Calculated properties

P on Al's site in α-Al2O3 (R-3c) (charge -1, spin 1/2, about C3 symmetry, nucleus: Al with 6 O at 1.79 to 2.06 Å, 2.96 Å from the atom with the most spin, mean of 3 alike) was studied in r²SCAN on HSE06 geometries, where its aluminum-27 nuclear quadrupole coupling eQV_zz/h equals -3.54 MHz and its Voronoi spin population of the atom equals 0.001 electrons. Within r²SCAN on HSE06 geometries, As_Al in w-AlN (charge -1, spin 1/2, about Cs symmetry, nucleus: Al with 4 N at 1.88 to 1.90 Å, 5.07 Å from the atom with the most spin, mean of 2 alike) (remark: this charge is never the stable one) is found to have an aluminum-27 nuclear quadrupole coupling eQV_zz/h of 1.60 MHz and a Voronoi spin population of the atom of 0.004 electrons.